DFT results

O vacancy occupied by a single H atom in amorphous In-Ga-Zn-O (In:Ga:Zn = 3:2:1), charge -1, with H bonded to Ga at 1.63 Å, Zn at 2.25 Å, In at 2.42 Å, and 2.46 Å from the nearest O | r2SCAN (remark: a learned potential made the glass; this method's wavenumbers just missed their lab check) | highest harmonic wavenumber of H: 1585 cm-1 | Bader charge of H: -0.46 e